Relaxed structures from a DFT study of the reaction Bi (second layer) + Si (top layer) → Bi (top layer) + Si (second layer) (direct exchange between the top two layers; the two bonded atoms swap places directly, with no adatom or vacancy to help) on clean Si(001)-2×1, strained by +1.5% in its plane

They can include metastable forms and reference structures, such as a clean host or a free molecule. Learned potentials proposed many of the starting structures, and made any amorphous part.

A slab (BiH32Si111, net moment 1 μB), relaxed in r2SCAN+rVV10 with the first 64 atoms held:
144
Lattice="15.6054 0 0 0 15.6054 0 0 0 22.5" pbc="T T F"
H 1.951 0.807 6
H 5.852 0.807 6
H 9.753 0.807 6
H 13.655 0.807 6
H 1.951 3.094 6
H 5.852 3.094 6
H 9.753 3.094 6
H 13.655 3.094 6
H 1.951 4.708 6
H 5.852 4.708 6
H 9.753 4.708 6
H 13.655 4.708 6
H 1.951 6.996 6
H 5.852 6.996 6
H 9.753 6.996 6
H 13.655 6.996 6
H 1.951 8.61 6
H 5.852 8.61 6
H 9.753 8.61 6
H 13.655 8.61 6
H 1.951 10.897 6
H 5.852 10.897 6
H 9.753 10.897 6
H 13.655 10.897 6
H 1.951 12.511 6
H 5.852 12.511 6
H 9.753 12.511 6
H 13.655 12.511 6
H 1.951 14.798 6
H 5.852 14.798 6
H 9.753 14.798 6
H 13.655 14.798 6
Si 1.951 1.951 6.955
Si 5.852 1.951 6.955
Si 9.753 1.951 6.955
Si 13.655 1.951 6.955
Si 1.951 5.852 6.955
Si 5.852 5.852 6.955
Si 9.753 5.852 6.955
Si 13.655 5.852 6.955
Si 1.951 9.753 6.955
Si 5.852 9.753 6.955
Si 9.753 9.753 6.955
Si 13.655 9.753 6.955
Si 1.951 13.655 6.955
Si 5.852 13.655 6.955
Si 9.753 13.655 6.955
Si 13.655 13.655 6.955
Si 0 1.951 8.3
Si 3.901 1.951 8.3
Si 7.803 1.951 8.3
Si 11.704 1.951 8.3
Si 0 5.852 8.3
Si 3.901 5.852 8.3
Si 7.803 5.852 8.3
Si 11.704 5.852 8.3
Si 0 9.753 8.3
Si 3.901 9.753 8.3
Si 7.803 9.753 8.3
Si 11.704 9.753 8.3
Si 0 13.655 8.3
Si 3.901 13.655 8.3
Si 7.803 13.655 8.3
Si 11.704 13.655 8.3
Si 3.92 0.001 9.647
Si 7.749 0.001 9.644
Si 11.723 0 9.641
Si 15.549 -0.001 9.634
Si 3.942 3.894 9.628
Si 7.786 3.903 9.647
Si 15.574 3.9 9.64
Si 3.906 7.809 9.636
Si 7.756 7.799 9.649
Si 11.724 7.804 9.642
Si 15.539 7.804 9.634
Si 3.974 11.702 9.642
Si 7.797 11.703 9.65
Si 11.764 11.704 9.643
Si 15.599 11.706 9.64
Si 11.747 3.902 9.651
Si 1.92 -0.001 10.881
Si 1.965 3.897 10.874
Si 9.768 3.892 10.92
Si 1.91 7.811 10.877
Si 9.741 7.809 10.904
Si 1.994 11.707 10.878
Si 9.79 11.7 10.901
Si 9.731 15.599 10.887
Si 5.858 3.863 11.061
Si 13.67 3.905 11.092
Si 5.814 7.831 11.07
Si 13.631 7.807 11.085
Si 5.891 11.696 11.095
Si 13.694 11.714 11.076
Si 5.83 15.599 11.092
Si 13.637 15.601 11.075
Si 9.765 1.931 12.209
Si 1.949 1.951 12.186
Si 1.893 5.852 12.166
Si 9.834 5.861 12.192
Si 1.962 9.758 12.189
Si 9.788 9.752 12.213
Si 1.961 13.655 12.19
Si 9.764 13.655 12.197
Si 5.634 5.836 12.362
Si 5.851 1.942 12.501
Si 13.664 1.94 12.468
Si 13.645 5.862 12.486
Si 5.877 9.753 12.515
Si 13.68 9.767 12.463
Si 5.864 13.647 12.49
Si 13.666 13.661 12.476
Si 7.923 1.744 13.728
Si 0.113 1.845 13.711
Si 11.619 2.026 13.712
Si 3.777 2.055 13.717
Si 3.687 5.739 13.704
Si 11.605 5.785 13.745
Si 0.091 5.957 13.714
Si 0.124 9.66 13.707
Si 7.968 9.701 13.737
Si 3.794 9.858 13.723
Si 11.642 9.88 13.698
Si 3.796 13.552 13.718
Si 11.608 13.569 13.706
Si 0.123 13.758 13.71
Si 7.929 13.754 13.714
Bi 7.804 5.963 13.967
Si 0.98 3.9 14.438
Si 2.875 7.817 14.436
Si 1.006 11.708 14.441
Si 8.846 11.741 14.387
Si 2.905 15.601 14.439
Si 10.712 15.597 14.421
Si 8.972 3.649 14.491
Si 10.809 7.868 14.486
Si 3.206 3.896 15.146
Si 0.652 7.808 15.127
Si 3.233 11.707 15.137
Si 11.061 11.721 15.116
Si 0.679 15.603 15.127
Si 11.175 3.872 15.164
Si 8.487 15.55 15.174
Si 8.649 8.125 15.439

A slab (BiH32Si111, net moment 1 μB), relaxed in r2SCAN+rVV10 with the first 64 atoms held:
144
Lattice="15.6054 0 0 0 15.6054 0 0 0 22.5" pbc="T T F"
H 1.951 0.807 6
H 5.852 0.807 6
H 9.753 0.807 6
H 13.655 0.807 6
H 1.951 3.094 6
H 5.852 3.094 6
H 9.753 3.094 6
H 13.655 3.094 6
H 1.951 4.708 6
H 5.852 4.708 6
H 9.753 4.708 6
H 13.655 4.708 6
H 1.951 6.996 6
H 5.852 6.996 6
H 9.753 6.996 6
H 13.655 6.996 6
H 1.951 8.61 6
H 5.852 8.61 6
H 9.753 8.61 6
H 13.655 8.61 6
H 1.951 10.897 6
H 5.852 10.897 6
H 9.753 10.897 6
H 13.655 10.897 6
H 1.951 12.511 6
H 5.852 12.511 6
H 9.753 12.511 6
H 13.655 12.511 6
H 1.951 14.798 6
H 5.852 14.798 6
H 9.753 14.798 6
H 13.655 14.798 6
Si 1.951 1.951 6.955
Si 5.852 1.951 6.955
Si 9.753 1.951 6.955
Si 13.655 1.951 6.955
Si 1.951 5.852 6.955
Si 5.852 5.852 6.955
Si 9.753 5.852 6.955
Si 13.655 5.852 6.955
Si 1.951 9.753 6.955
Si 5.852 9.753 6.955
Si 9.753 9.753 6.955
Si 13.655 9.753 6.955
Si 1.951 13.655 6.955
Si 5.852 13.655 6.955
Si 9.753 13.655 6.955
Si 13.655 13.655 6.955
Si 0 1.951 8.3
Si 3.901 1.951 8.3
Si 7.803 1.951 8.3
Si 11.704 1.951 8.3
Si 0 5.852 8.3
Si 3.901 5.852 8.3
Si 7.803 5.852 8.3
Si 11.704 5.852 8.3
Si 0 9.753 8.3
Si 3.901 9.753 8.3
Si 7.803 9.753 8.3
Si 11.704 9.753 8.3
Si 0 13.655 8.3
Si 3.901 13.655 8.3
Si 7.803 13.655 8.3
Si 11.704 13.655 8.3
Si 3.957 0.002 9.633
Si 7.785 0.003 9.638
Si 11.764 0 9.637
Si 15.587 0.001 9.644
Si 3.919 3.9 9.644
Si 7.749 3.904 9.646
Si 11.716 3.901 9.646
Si 15.547 3.899 9.633
Si 3.962 7.801 9.637
Si 7.781 7.802 9.641
Si 11.754 7.803 9.644
Si 15.588 7.802 9.643
Si 3.92 11.705 9.643
Si 11.718 11.703 9.649
Si 15.545 11.706 9.637
Si 7.763 11.701 9.653
Si 1.982 0.001 10.878
Si 9.781 0.002 10.873
Si 1.919 3.9 10.878
Si 9.727 3.913 10.904
Si 1.983 7.802 10.877
Si 9.769 7.803 10.888
Si 1.92 11.706 10.878
Si 9.74 11.684 10.924
Si 5.87 0.009 11.072
Si 13.679 0 11.089
Si 5.826 3.9 11.088
Si 13.634 3.892 11.074
Si 5.873 7.795 11.086
Si 13.677 7.803 11.084
Si 5.832 11.706 11.083
Si 13.633 11.712 11.083
Si 9.757 1.946 12.191
Si 1.95 1.951 12.187
Si 1.952 5.851 12.184
Si 9.722 5.871 12.203
Si 9.749 9.724 12.231
Si 1.952 9.753 12.183
Si 1.948 13.656 12.186
Si 9.786 13.664 12.185
Si 5.848 1.946 12.483
Si 13.655 1.952 12.485
Si 5.856 5.844 12.491
Si 13.675 5.84 12.462
Si 5.837 9.753 12.473
Si 13.673 9.758 12.472
Si 5.829 13.67 12.464
Si 13.652 13.66 12.491
Si 3.783 1.848 13.715
Si 11.592 1.842 13.72
Si 7.914 2.041 13.714
Si 0.116 2.053 13.715
Si 0.122 5.743 13.713
Si 7.924 5.745 13.703
Si 11.607 5.876 13.674
Si 3.786 5.952 13.709
Si 3.781 9.65 13.71
Si 11.616 9.725 13.703
Si 7.896 9.762 13.687
Si 0.123 9.858 13.712
Si 0.115 13.554 13.713
Si 7.901 13.667 13.665
Si 3.778 13.766 13.715
Si 11.584 13.76 13.713
Si 0.996 0.001 14.441
Si 8.852 0.041 14.445
Si 2.902 3.901 14.439
Si 10.664 3.868 14.425
Si 0.996 7.801 14.438
Si 2.906 11.707 14.435
Si 8.615 11.723 14.735
Si 10.915 11.73 14.692
Si 11.03 7.789 14.908
Si 3.225 0.004 15.136
Si 11.074 0.002 15.143
Si 0.674 3.898 15.133
Si 8.443 3.89 15.098
Si 3.227 7.8 15.124
Si 0.679 11.706 15.126
Bi 8.338 7.768 15.457

A slab (BiH32Si111, net moment 1 μB), relaxed in r2SCAN+rVV10 with the first 64 atoms held:
144
Lattice="15.6054 0 0 0 15.6054 0 0 0 22.5" pbc="T T F"
H 1.951 0.807 6
H 5.852 0.807 6
H 9.753 0.807 6
H 13.655 0.807 6
H 1.951 3.094 6
H 5.852 3.094 6
H 9.753 3.094 6
H 13.655 3.094 6
H 1.951 4.708 6
H 5.852 4.708 6
H 9.753 4.708 6
H 13.655 4.708 6
H 1.951 6.996 6
H 5.852 6.996 6
H 9.753 6.996 6
H 13.655 6.996 6
H 1.951 8.61 6
H 5.852 8.61 6
H 9.753 8.61 6
H 13.655 8.61 6
H 1.951 10.897 6
H 5.852 10.897 6
H 9.753 10.897 6
H 13.655 10.897 6
H 1.951 12.511 6
H 5.852 12.511 6
H 9.753 12.511 6
H 13.655 12.511 6
H 1.951 14.798 6
H 5.852 14.798 6
H 9.753 14.798 6
H 13.655 14.798 6
Si 1.951 1.951 6.955
Si 5.852 1.951 6.955
Si 9.753 1.951 6.955
Si 13.655 1.951 6.955
Si 1.951 5.852 6.955
Si 5.852 5.852 6.955
Si 9.753 5.852 6.955
Si 13.655 5.852 6.955
Si 1.951 9.753 6.955
Si 5.852 9.753 6.955
Si 9.753 9.753 6.955
Si 13.655 9.753 6.955
Si 1.951 13.655 6.955
Si 5.852 13.655 6.955
Si 9.753 13.655 6.955
Si 13.655 13.655 6.955
Si 0 1.951 8.3
Si 3.901 1.951 8.3
Si 7.803 1.951 8.3
Si 11.704 1.951 8.3
Si 0 5.852 8.3
Si 3.901 5.852 8.3
Si 7.803 5.852 8.3
Si 11.704 5.852 8.3
Si 0 9.753 8.3
Si 3.901 9.753 8.3
Si 7.803 9.753 8.3
Si 11.704 9.753 8.3
Si 0 13.655 8.3
Si 3.901 13.655 8.3
Si 7.803 13.655 8.3
Si 11.704 13.655 8.3
Si 3.974 0.002 9.642
Si 11.764 0 9.643
Si 3.906 3.895 9.636
Si 7.756 3.906 9.65
Si 11.724 3.9 9.642
Si 15.54 3.9 9.633
Si 3.942 7.81 9.628
Si 7.787 7.801 9.648
Si 15.575 7.804 9.639
Si 3.921 11.703 9.647
Si 7.749 11.703 9.645
Si 11.722 11.704 9.641
Si 15.549 11.705 9.633
Si 15.599 15.603 9.64
Si 7.797 0.001 9.65
Si 11.748 7.802 9.65
Si 9.789 0.004 10.902
Si 1.91 3.892 10.878
Si 9.741 3.895 10.903
Si 1.965 7.807 10.874
Si 9.769 7.811 10.92
Si 1.921 11.703 10.88
Si 9.731 11.711 10.888
Si 1.993 15.603 10.879
Si 5.89 0.007 11.096
Si 5.814 3.873 11.071
Si 13.632 3.897 11.083
Si 5.859 7.84 11.062
Si 13.671 7.799 11.091
Si 5.83 11.71 11.093
Si 13.637 11.709 11.073
Si 13.693 15.596 11.075
Si 1.962 1.945 12.19
Si 9.786 1.953 12.213
Si 9.835 5.842 12.193
Si 1.893 5.851 12.165
Si 1.951 9.753 12.186
Si 9.771 9.772 12.21
Si 1.959 13.653 12.188
Si 9.764 13.655 12.197
Si 5.633 5.868 12.364
Si 13.679 1.938 12.461
Si 5.876 1.95 12.516
Si 13.646 5.843 12.485
Si 5.853 9.761 12.502
Si 13.667 9.765 12.465
Si 13.667 13.649 12.474
Si 5.861 13.661 12.492
Si 3.794 1.846 13.725
Si 11.642 1.829 13.696
Si 0.122 2.042 13.707
Si 7.966 2.002 13.737
Si 0.092 5.748 13.712
Si 11.608 5.921 13.746
Si 3.685 5.966 13.705
Si 3.777 9.652 13.719
Si 11.626 9.683 13.714
Si 0.114 9.86 13.71
Si 7.926 9.954 13.728
Si 0.123 13.548 13.708
Si 7.928 13.554 13.714
Si 11.61 13.743 13.705
Si 3.792 13.757 13.717
Bi 7.805 5.739 13.966
Si 2.878 3.887 14.438
Si 0.974 7.804 14.439
Si 2.899 11.708 14.439
Si 10.72 11.716 14.427
Si 0.999 15.599 14.441
Si 8.844 15.567 14.389
Si 10.808 3.84 14.487
Si 8.981 8.049 14.489
Si 0.654 3.895 15.12
Si 3.203 7.81 15.14
Si 0.671 11.704 15.131
Si 3.228 15.602 15.132
Si 11.06 15.592 15.11
Si 11.184 7.834 15.166
Si 8.494 11.755 15.167
Si 8.649 3.577 15.44

A slab (BiH32Si111, net moment 1 μB), relaxed in r2SCAN+rVV10 with the first 64 atoms held:
144
Lattice="15.6054 0 0 0 15.6054 0 0 0 22.5" pbc="T T F"
H 1.951 0.807 6
H 5.852 0.807 6
H 9.753 0.807 6
H 13.655 0.807 6
H 1.951 3.094 6
H 5.852 3.094 6
H 9.753 3.094 6
H 13.655 3.094 6
H 1.951 4.708 6
H 5.852 4.708 6
H 9.753 4.708 6
H 13.655 4.708 6
H 1.951 6.996 6
H 5.852 6.996 6
H 9.753 6.996 6
H 13.655 6.996 6
H 1.951 8.61 6
H 5.852 8.61 6
H 9.753 8.61 6
H 13.655 8.61 6
H 1.951 10.897 6
H 5.852 10.897 6
H 9.753 10.897 6
H 13.655 10.897 6
H 1.951 12.511 6
H 5.852 12.511 6
H 9.753 12.511 6
H 13.655 12.511 6
H 1.951 14.798 6
H 5.852 14.798 6
H 9.753 14.798 6
H 13.655 14.798 6
Si 1.951 1.951 6.955
Si 5.852 1.951 6.955
Si 9.753 1.951 6.955
Si 13.655 1.951 6.955
Si 1.951 5.852 6.955
Si 5.852 5.852 6.955
Si 9.753 5.852 6.955
Si 13.655 5.852 6.955
Si 1.951 9.753 6.955
Si 5.852 9.753 6.955
Si 9.753 9.753 6.955
Si 13.655 9.753 6.955
Si 1.951 13.655 6.955
Si 5.852 13.655 6.955
Si 9.753 13.655 6.955
Si 13.655 13.655 6.955
Si 0 1.951 8.3
Si 3.901 1.951 8.3
Si 7.803 1.951 8.3
Si 11.704 1.951 8.3
Si 0 5.852 8.3
Si 3.901 5.852 8.3
Si 7.803 5.852 8.3
Si 11.704 5.852 8.3
Si 0 9.753 8.3
Si 3.901 9.753 8.3
Si 7.803 9.753 8.3
Si 11.704 9.753 8.3
Si 0 13.655 8.3
Si 3.901 13.655 8.3
Si 7.803 13.655 8.3
Si 11.704 13.655 8.3
Si 7.792 0 9.648
Si 11.755 0.001 9.649
Si 3.92 3.901 9.645
Si 7.752 3.901 9.642
Si 11.729 3.901 9.639
Si 15.546 3.901 9.637
Si 3.961 7.806 9.634
Si 7.792 7.803 9.648
Si 11.755 7.802 9.649
Si 15.588 7.804 9.642
Si 3.914 11.704 9.643
Si 7.737 11.704 9.637
Si 11.718 11.704 9.642
Si 15.541 11.704 9.637
Si 3.96 15.602 9.634
Si 15.588 15.604 9.642
Si 9.779 0.009 10.913
Si 1.92 3.901 10.879
Si 9.739 3.901 10.881
Si 1.983 7.805 10.877
Si 9.779 7.793 10.913
Si 1.914 11.704 10.879
Si 9.717 11.704 10.874
Si 1.983 15.604 10.876
Si 5.832 3.901 11.086
Si 13.635 3.901 11.086
Si 5.874 7.814 11.076
Si 13.681 7.807 11.085
Si 5.821 11.704 11.087
Si 13.627 11.704 11.084
Si 5.874 15.593 11.076
Si 13.681 15.601 11.085
Si 1.952 1.949 12.184
Si 9.778 1.977 12.207
Si 9.779 5.825 12.208
Si 1.953 5.854 12.183
Si 1.95 9.754 12.187
Si 9.746 9.763 12.195
Si 9.746 13.645 12.194
Si 1.95 13.655 12.186
Si 5.835 1.935 12.465
Si 13.662 1.945 12.475
Si 5.835 5.867 12.466
Si 13.662 5.858 12.476
Si 5.852 9.758 12.488
Si 13.657 9.758 12.483
Si 5.851 13.65 12.488
Si 13.657 13.65 12.483
Si 3.782 1.842 13.713
Si 7.907 1.937 13.662
Si 11.601 1.883 13.701
Si 0.118 2.048 13.707
Si 0.119 5.753 13.707
Si 7.908 5.863 13.662
Si 11.602 5.923 13.702
Si 3.783 5.961 13.713
Si 3.784 9.655 13.714
Si 11.592 9.672 13.713
Si 0.117 9.859 13.715
Si 7.912 9.896 13.727
Si 0.117 13.548 13.715
Si 7.912 13.51 13.727
Si 11.592 13.737 13.712
Si 3.783 13.756 13.714
Si 2.912 3.901 14.434
Si 0.995 7.805 14.441
Si 8.824 7.871 14.402
Si 2.897 11.705 14.439
Si 8.821 15.535 14.404
Si 0.996 15.602 14.441
Si 10.692 11.705 14.453
Si 11.104 3.903 14.789
Si 11.036 0.004 15.07
Si 0.683 3.901 15.11
Si 3.225 7.807 15.127
Si 11.037 7.801 15.075
Si 0.67 11.703 15.137
Si 3.225 15.602 15.13
Si 8.461 11.703 15.178
Bi 8.457 3.9 15.461
